First-principles data

Q: What does G0W0@ωB97X-D3(BJ)//ωB97X-D3(BJ) give for gaseous SiMe(NH2)3 (name: triamino(methyl)silane)?
A: The E$_B$ of occupied level 1 (numbered from the HOMO, degenerate levels grouped) is 9.3 eV, the E$_B$ of occupied level 2 (numbered from the HOMO, degenerate levels grouped) is 9.7 eV, the E$_B$ of occupied level 3 (numbered from the HOMO, degenerate levels grouped) is 10.5 eV, the E$_B$ of occupied level 4 (numbered from the HOMO, degenerate levels grouped) is 11.8 eV, the E$_B$ of occupied level 5 (numbered from the HOMO, degenerate levels grouped) is 13.5 eV and the E$_B$ of occupied level 6 (numbered from the HOMO, degenerate levels grouped) is 13.5 eV.

Q: What does r2SCAN+rVV10 give for the band of the rock of CH3 bonded to C (mixed with the twist of CH2 bonded to C and Ir; the highest in wavenumber of 3 such; 2 modes per cell) at the reacting site after the step ZnEt* → Zn* + Et* (earlier: ZnEt2 dissociates at its bond to Et) on Ir(111) (clean) (supercell cross-section 1.0 nm²) (remark: such values missed their lab check in r2SCAN+rVV10; noisy force constants; the product may have lower forms)?
A: The position of the band's lowest-lying mode in the harmonic approximation is 1218 cm-1 and the upper end of the band's harmonic frequency range is 1229 cm-1.

Task: estimate the PBEsol (partly with r2SCAN force constants) + T-matrix result for Li$_\text{i}$ in ZnInGaO$_4$ (IGZO) (R3m, #160) (ordered cell, defect charge +1) (remark: not checked against measurements; the defect's scattering is probably a little low; a charged defect's resonance can depend on the cell's size; the real, disordered material conducts heat much less well).
Answer: frequency of the lowest phonon-scattering resonance, sharp or broad, determined from scattering phase shifts 3.9 THz

Task: estimate the DD-PBE0 on HSE06 geometries result for Se$_\text{O}$ in baddeleyite (zirconium(IV) oxide) (charge -1, spin 1/2, on the O site with 3 Zr at a mean 2.09 Å, about C1 symmetry, nucleus: O with 4 Zr at 2.15 to 2.27 Å, 2.27 Å from the atom with the most spin).
Answer: ¹⁷O A$_{iso}$ 1.72 MHz, ¹⁷O dipolar hyperfine coupling T (A∥ = a$_{iso}$ + 2T) -1.99 MHz, electric quadrupole interaction constant eQV_zz/h of O-17 -0.81 MHz and Voronoi spin population of the atom 0.023 electrons

Task: estimate the r2SCAN on HSE06 geometries result for Ag on Zn's site next to Al on Zn's site in wurtzite ZnO (P63mc) (charge +1, spin 1/2, about C1 symmetry, nucleus: O with 3 Zn at 1.95 to 1.97 Å and 1 Ag at 2.10 Å, 2.1 Å from the atom with the most spin).
Answer: electric quadrupole interaction constant eQV_zz/h of O-17 -2.10 MHz and Voronoi spin population of the atom 0.142 electrons

Task: estimate the r²SCAN result for BaSnO$_3$ (barium metastannate) (Pm$\bar{3}$m, #221) (cubic perovskite (Pm-3m)).
Answer: net Bader charge of Ba on the site with 12 O nearest neighbors 1.58 e, net Bader charge of Sn on the site with 6 O nearest neighbors 2.57 e and net Bader charge of O on the site with 2 Sn nearest neighbors -1.38 e

Q: What does LDA + Kubo-Greenwood on PBEsol geometries give for gallium atoms randomly occupying aluminum lattice sites in NiAl (nickel monoaluminide) (Pm$\bar{3}$m, #221) (Al-site fraction 50%, overall site fraction 25.0/100, no phonons, direction-averaged) (remark: may be somewhat high, as the method gives the perfect crystal a resistivity too)?
A: The residual electrical resistivity is 1.7 μΩ-cm and the ratio of residual resistivity ρ$_0$ to defect content is 0.068 μΩ cm per % of sites.

Q: What does HSE06 on r2SCAN geometries give for Sb-site O at the 90° Al-core Shockley partial in AlSb (aluminium antimonide) (F$\bar{4}$3m, #216) (Burgers vector 1/6⟨112⟩, line along ⟨110⟩, glide plane (111), core structure: glide set, with the double-period reconstruction, one defect per 17.5 Å of line) (remark: not checked against measurements)?
A: The most stable charge state at the dislocation core with the Fermi level at mid-gap is 1 e, the most stable charge state in the bulk with the Fermi level at mid-gap is -1 e and the Fermi level above the bulk VBM at which the defect in the bulk changes between charge states +1 and -1 is 0.74 eV.

Q: What does ωB97M-V//ωB97X-D3(BJ) give for the gas-phase ion-pair formation e⁻ + AsMe2(OiPr) → AsMe2⁻ + OiPr⁺ (rearranged) + e⁻ (remark: not checked against measurements)?
A: The 0 K thermochemical threshold energy is 8.03 eV.

Q: What does rev-vdW-DF2//r2SCAN+rVV10 give for the reaction Cd(acac)2* → Cd vacancy + Cd(acac)2(g) at a top Cd atom (originally bonded to 7 F) on (111) surface of CdF$_2$ (1.50 nm^2 surface supercell) (remark: not checked against measurements)?
A: The E$_{des}$ of the etch product is 2.85 eV.

Task: estimate the LAK on r2SCAN geometries result for a Ga atom (bonded to 4 O; 3.41 Å from the defect) at an O vacancy (charge 0; the missing O was bonded to 2 Ga and 1 Zn; nearest metals Ga at 1.5 Å, Ga at 1.5 Å, Zn at 2.1 Å, Zn at 3.0 Å and Zn at 3.4 Å) in amorphous gallium zinc oxide with an atomic Ga:Zn ratio of 1:5 (remark: such values missed their lab check; a learned potential made the glass; the sign means little, as η is near 1).
Answer: ⁷¹Ga quadrupolar coupling constant C_Q -20.8 MHz

Task: estimate the PBEsol on HSE06 geometries result for F$_\text{O}$–La$_\text{Hf}$ in ordered Hf$_{0.5}$Zr$_{0.5}$O$_2$ (Pc, #7) (polar orthorhombic phase, Hf and Zr in alternate (001) planes, charge -1, spin 1/2, on the O site with 1 Hf and 2 Zr at a mean 2.11 Å, about C1 symmetry, nucleus: Zr with 6 O at 2.10 to 2.40 Å and 1 F at 2.16 Å, with the most spin).
Answer: Voronoi spin population of the atom 0.338 electrons

Q: What does r²SCAN give for ZrN (zirconium(III) nitride) (Fm$\bar{3}$m, #225) (tensile loading in the [221] direction, uniaxial stress state)?
A: The E$_{strain}$ at tensile strain ε = 30% is 729.8 meV atom⁻¹, the E$_{strain}$ at tensile strain ε = 32.5% is 813.4 meV atom⁻¹, the E$_{strain}$ at tensile strain ε = 35% is 896.2 meV atom⁻¹ and the E$_{strain}$ at tensile strain ε = 37.5% is 977.9 meV atom⁻¹.

Task: estimate the DD-RSH-CAM result for Li on Al's site in wurtzite AlN (P63mc).
Answer: trap level E$_t$ − E$_v$ (4+/+) 0.70 eV, trap depth E$_c$ − E$_t$ (4+/+) 5.69 eV, trap level E$_t$ − E$_v$ (+/0) 1.08 eV and trap depth E$_c$ − E$_t$ (+/0) 5.31 eV

Task: estimate the rev-vdW-DF2 result for an ordered monolayer of the thiol C6H6S (R-SH → RS* + H*, R = phenyl, H* on a surface anion) on bare tetragonal SrTiO3(001), SrO-ended (coverage 3.3 molecules nm⁻², 1 per surface cell) (remark: not checked against measurements).
Answer: reaction energy per molecule relative to the uncoated surface and gas-phase molecules (negative = favorable) -1.70 eV and area-normalized reaction energy with respect to the uncoated substrate and the vapor (negative values favorable) -5.6 eV/nm²

Task: estimate the r2SCAN+rVV10 result for a freestanding (100)-oriented cubic fluorite CeO$_2$ (Fm-3m) film 6 cation layers thick (HF coverage of 3 per 29 Å² on each side) (remark: not checked against measurements; some molecules are loosely bound and turn easily; sensitive to the arrangement of H).
Answer: absolute electrostatic potential energy difference between the vacuum regions on either side of the slab 0.00 eV and shift in bulk-based ionization potential from the bare-slab value (averaged over both surfaces) 0.12 eV